compound, space group, system, theory, remark, highest-frequency Γ mode without LO–TO splitting [1/cm]
orthorhombic SnZnO2, Pmm2, -, SevenNet-l3i5+D3(BJ) (machine-learned potential), without LO-TO splitting, 585
tetragonal Ti2LaKO6, P4/mmm, shear strain of +2.4% between the [100] and [001] directions, GGA-PBEsol, without LO-TO splitting, 736